InGaZnO4 in the amorphous state, Zn atom (neighbours O at 1.91, 2.03, 2.03 and 2.10 Å; H at 1.78 Å; nearest metal Zn at 2.93 Å; 1.78 Å from the defect) at interstitial H (charge 0; as H on metal; nearest metals Zn at 1.8 Å, Zn at 2.7 Å, Ga at 3.0 Å, Ga at 3.3 Å and Ga at 3.3 Å); LAK on r2SCAN geometries (remark: a learned potential made the glass; the isotropic part lacks core polarization; this form is never the stable one in HSE06); isotropic part of the ⁶⁷Zn hyperfine interaction -40.0 MHz; smallest-magnitude principal component of the zinc-67 hyperfine interaction -18.6 MHz; ⁶⁷Zn hyperfine principal value (intermediate in magnitude) -46.5 MHz; principal ⁶⁷Zn HFCC (largest in magnitude) -54.9 MHz